{"formula": "otherwise Cl-terminated Si(001)-2×1", "case": "band of the Si-Cl stretch of Cl bonded to Si (one mode per cell) at the reacting site after the step AsCl3(g) → AsCl2* + Cl* (at the two atoms of one dimer (bare Si and bare Si)), 2.4 nm² cell", "xc": "r2SCAN+rVV10", "remark": "not checked against measurements; this method's intensities are noisy on Si and Ge, and weak ones by twofold or more; the product may have lower forms", "infrared intensity I_⊥ (per cell, field perpendicular to the surface plane) [km/mol]": 8.4}
{"formula": "amorphous SiO2 with 4.1 OH per nm²", "case": "band of the Si-O stretch of OH bonded to Si (mixed with the motion of the slab's own bonds; 4 modes per cell) at the reacting site before the step O-H* + SiMe3(NMe2) → O-SiMe2(NMe2)* + CH4, 1.5 nm² cell", "xc": "DFT-PBEsol", "remark": "not checked against measurements; one small patch, and a learned potential made the glass", "infrared intensity I_⊥ (per cell, field perpendicular to the surface plane) [km/mol]": 230}